DFT results

- Zr2Co2Zn (space group Immm): r2SCAN meta-GGA Weiss temperature θ_W 234 K